{"compound": "V2MoB4", "space_group": "Immm, No. 71", "method": "PET-OMat-S (machine-learned potential)", "Voigt–Reuss–Hill shear modulus [GPa]": 198.4, "E_VRH [GPa]": 480.0, "VRH Poisson's ratio": 0.209, "longitudinal wave velocity of the polycrystalline aggregate [km s⁻¹]": 9.193, "transverse sound velocity vt of the polycrystalline aggregate [km s⁻¹]": 5.573, "θD^el [K]": 883.1}
{"compound": "H2MnAsO5", "space_group": "C2/c, No. 15", "system": "neutral Li interstitial defect, 36-atom cell, from the pure elements", "method": "DFT-PBEsol", "remark": "not the ground state", "ΔEf [eV]": -2.0}